Computed values

Crystal & Case & Theory & Remark & Result \\
\hline
H at O's lattice site in an m-HfO₂(010) stack between Mo(110) electrodes & distance to the outermost electrode plane 1.8 Å, interface 1, neighbours: 2 Hf, 2 Mo, sheet density 9.4×10¹³ cm⁻² & HSE06 hybrid DFT & one site in one model; the defect moves or rebonds away from this site & number of Bader electrons that the electrode gains from the defect 0.51; Bader charge of the H atom -0.62 e \\
amorphous multicomponent oxide with In, Ga and Zn cations in a mole ratio of 1:1:4 & Zn atom (bonded to 5 O; to 4 O without the defect; 2.40 Å from the defect) at interstitial H (charge -1; as a hydroxyl; nearest metals Zn at 2.4 Å, Zn at 2.5 Å, Ga at 2.5 Å, Ga at 2.8 Å and In at 3.2 Å) & r2SCAN meta-GGA & such values missed their lab check; a learned potential made the glass; it may ionize in a larger cell; metals trap two of the electrons, and in HSE06 such forms are almost never as stable as charge +1; includes a lasting rearrangement of the glass & quadrupole coupling C_Q of ⁶⁷Zn 11.4 MHz; field-gradient asymmetry η 0.47 \\